Calculated properties

monoclinic SnMo2O8 (P2/c) | DFT-HSE06 | formation energy per atom: -1.8 eV atom⁻¹
defect chalcopyrite CdGa2Te4 | r2SCAN+rVV10 | formation energy per atom: -0.4 eV atom⁻¹
monoclinic Ca2NiTeO6 (P21/c) | r2SCAN+U | formation energy per atom: -2.2 eV atom⁻¹
KBiCu2S3 (P-1) | DFT-r2SCAN | formation energy per atom: -0.6 eV atom⁻¹